Computed values

According to DFT (PBEsol), hexagonal CePt2Al3 (space group P6/mmm, hexagonal) (on the lattice of CeNi2Al3) has a mean NN distance of 2.592 Å and a Pt-site bond length averaged over the 6 nearest neighbours of 2.506 Å.
At the SevenNet-0 (machine-learned potential) level, rhombohedral Ga5N2P2Sb (space group R3m, rhombohedral) shows a single-crystal elastic constant C44 of 13.62 GPa, a Poisson's ratio ν_H in the Hill approximation of 0.382, a longitudinal sound velocity v_l (polycrystalline) of 4.058 km/s, a transverse acoustic velocity v_T in polycrystalline form of 1.775 km/s and a θ_D^el of 224.1 K.